| formula | space group | functional | result |
|---|---|---|---|
| Al3Cu2La | #191 | DFT-PBEsol | minimum eigenvalue of the electron-phonon resistivity tensor ρ_e-ph at room temperature 17.90 uOhm cm; electrical resistivity anisotropy ratio (max/min) 1.01; ρ_ph(77 K) from Ziman's resistivity formula 3.01 uOhm cm; phonon-limited (1/ρ)(dρ/dT) at room temperature 0.36 % per K; Drude transport lifetime τ_tr at room temperature 14.1 fs; plasma frequency (PBEsol) 4.38 eV |
| tungsten aluminium boride MAB phase | - | DFT-r2SCAN | minimum eigenvalue of the electron-phonon resistivity tensor ρ_e-ph at room temperature 11.70 uOhm cm; electrical resistivity anisotropy ratio (max/min) 4.87; ρ_ph(77 K) from Ziman's formula with r2SCAN 2.41 uOhm cm; r2SCAN phonon-limited TCR at room temperature 0.41 % per K; Drude mean free time of electrons at room temperature from the r2SCAN functional 20.2 fs; unscreened plasma frequency ω_p from the r²SCAN functional 3.50 eV |
| MoGe | #198 | DFT-PBEsol | minimum eigenvalue of the electron-phonon resistivity tensor ρ_e-ph at room temperature 73.28 uOhm cm; electrical resistivity anisotropy ratio (max/min) 1.00; ρ_ph(77 K) from Ziman's resistivity formula 12.40 uOhm cm; phonon-limited (1/ρ)(dρ/dT) at room temperature 0.36 % per K; Drude transport lifetime τ_tr at room temperature 4.9 fs; plasma frequency (PBEsol) 3.70 eV |
| anti-CdI2-type dititanium monoxide | #164 | DFT-PBEsol | minimum eigenvalue of the electron-phonon resistivity tensor ρ_e-ph at room temperature 14.02 uOhm cm; electrical resistivity anisotropy ratio (max/min) 2.38; 300 K nanowire resistivity for a square cross section 8 nm on a side 25.0 uOhm cm |
| AlB2-type ZrB2 | P6/mmm | DFT-PBEsol | minimum eigenvalue of the electron-phonon resistivity tensor ρ_e-ph at room temperature 4.50 uOhm cm; electrical resistivity anisotropy ratio (max/min) 1.26; 300 K nanowire resistivity for a square cross section 8 nm on a side 28.1 uOhm cm |
| RuCaGe | #129 | DFT-PBEsol | minimum eigenvalue of the electron-phonon resistivity tensor ρ_e-ph at room temperature 39.90 uOhm cm; electrical resistivity anisotropy ratio (max/min) 4.66; ρ_ph(77 K) from Ziman's resistivity formula 8.73 uOhm cm; phonon-limited (1/ρ)(dρ/dT) at room temperature 0.36 % per K; Drude transport lifetime τ_tr at room temperature 18.6 fs; plasma frequency (PBEsol) 2.21 eV |
| ZnThSi | #194 | DFT-PBEsol | minimum eigenvalue of the electron-phonon resistivity tensor ρ_e-ph at room temperature 14.98 uOhm cm; electrical resistivity anisotropy ratio (max/min) 1.41; ρ_ph(77 K) from Ziman's resistivity formula 2.68 uOhm cm; phonon-limited (1/ρ)(dρ/dT) at room temperature 0.37 % per K; Drude transport lifetime τ_tr at room temperature 37.3 fs; plasma frequency (PBEsol) 2.81 eV |
| LaScGeH | I4/mmm | DFT-PBEsol | minimum eigenvalue of the electron-phonon resistivity tensor ρ_e-ph at room temperature 38.77 uOhm cm; electrical resistivity anisotropy ratio (max/min) 1.35; ρ_ph(77 K) from Ziman's resistivity formula 6.83 uOhm cm; phonon-limited (1/ρ)(dρ/dT) at room temperature 0.377 % per K; Drude transport lifetime τ_tr at room temperature 18.4 fs; plasma frequency (PBEsol) 2.38 eV |
| Ga5NiSc | #123 | DFT-PBEsol | minimum eigenvalue of the electron-phonon resistivity tensor ρ_e-ph at room temperature 11.22 uOhm cm; electrical resistivity anisotropy ratio (max/min) 2.36; 300 K nanowire resistivity for a square cross section 8 nm on a side 21.3 uOhm cm |
| beta-nickel monohydride | - | DFT-r2SCAN | minimum eigenvalue of the electron-phonon resistivity tensor ρ_e-ph at room temperature 5.06 uOhm cm; electrical resistivity anisotropy ratio (max/min) 1.00; ρ_ph(77 K) from Ziman's formula with r2SCAN 0.35 uOhm cm; r2SCAN phonon-limited TCR at room temperature 0.57 % per K; Drude mean free time of electrons at room temperature from the r2SCAN functional 28.4 fs; unscreened plasma frequency ω_p from the r²SCAN functional 5.84 eV |
| In2Ni3Se2 shandite | - | DFT-PBEsol | minimum eigenvalue of the electron-phonon resistivity tensor ρ_e-ph at room temperature 33.91 uOhm cm; electrical resistivity anisotropy ratio (max/min) 1.44; ρ_ph(77 K) from Ziman's resistivity formula 6.72 uOhm cm; phonon-limited (1/ρ)(dρ/dT) at room temperature 0.36 % per K; Drude transport lifetime τ_tr at room temperature 12.7 fs; plasma frequency (PBEsol) 3.19 eV |
| Li2MgPb | Fm-3m | DFT-PBEsol | minimum eigenvalue of the electron-phonon resistivity tensor ρ_e-ph at room temperature 18.16 uOhm cm; electrical resistivity anisotropy ratio (max/min) 1.00; ρ_ph(77 K) from Ziman's resistivity formula 3.51 uOhm cm; phonon-limited (1/ρ)(dρ/dT) at room temperature 0.36 % per K; Drude transport lifetime τ_tr at room temperature 10.6 fs; plasma frequency (PBEsol) 5.05 eV |